DFT results

1. amorphous SiO2 with 4.1 OH per nm², MoF6 adsorbed on a full inhibitor layer of (dimethylamino)trimethylsilane (bound by SiMe3(NMe2) + H* → SiC3H9* + C2H7N; 2.8 per nm²), 1.45 nm² cell: r²SCAN+rVV10 (remark: not checked against measurements; one patch of a glass that a learned potential made; the slab has a lower form) molecular E_ads, negative for exothermic adsorption -0.36 eV
2. a-Si3N4 with an areal density of 4.3 per nm² for NH2 and 4.3 per nm² for NH, 3-hexyne adsorbed, 1.16 nm² supercell: optB88-vdW//r²SCAN+rVV10 (remark: not checked against measurements; one patch of a glass that a learned potential made; the slab has a lower form) molecular E_ads, negative for exothermic adsorption -0.89 eV